According to DFT (PBEsol), MnTiW₂ [P4/nmm, tetragonal] (+2.4% (001) biaxial strain, out-of-plane dimension fixed) has a density of states within about 0.2 eV of the Fermi energy of 0.575 states/eV per atom, a strain energy per atom of 28.72 meV per atom and an average in-plane stress (tensile positive) of 12.92 GPa. At the DFT (PBEsol) level, GeO₄V [Cmmm, orthorhombic] shows a density of states within about 0.4 eV of the Fermi energy of 0.427 states/eV per atom, a spin polarisation in the vicinity of the Fermi level of 77.70 %, a largest atomic spin magnetic moment of 0.792 Bohr magnetons and an energy per atom referenced to the I41md atomic arrangement of -8.044 meV per atom. At the PBE0 level, C6H18Si2Se [C2/c] shows a calculated band gap Eg of 6.16 eV. According to DFT (PBEsol), AsSSc [P4/nmm, tetragonal] has a calculated band gap Eg of 0.00 eV. According to r2SCAN+D3(BJ), 2H-S₂Ta ((0001) plane strained biaxially by +0.5%) has a density of states within about 0.2 eV of the Fermi energy of 0.773 states/eV per atom, a strain energy per atom of 0.883 meV per atom and an average in-plane stress (tensile positive) of 1.350 GPa. According to SOGGA, CoPtTi₄ [P4/mmm, tetragonal] has a magnetic moment per atom of 0.07 μ_B/atom. At the DFT-LDA level, Li2BeSn [F-43m] shows a density of states within about 0.2 eV of the Fermi energy of 0.027 states/eV per atom. According to rev-vdW-DF2, Pt₄S₁₀Sn [C2/m, monoclinic] (P = 1.5 GPa) has a mh* (harmonic average over directions) of 0.682 m0.